Si(100)-(2×1), with one Cl on each dimer atom, C atom (in CH3; bonded to 3 H, and to Si of the surface) of reacted AlMe3 (split into C2H6AlCl (with Cl from the slab, with no bond to the surface) and CH3 (on Si)), coverage 0.85 per nm²; PBEsol ΔSCF on r2SCAN+rVV10 geometries (remark: not checked against measurements; other products may be lower); C 1s XPS chemical shift vs. gas-phase Al(CH3)3 (its C bonded to 3 H and Al) -0.19 eV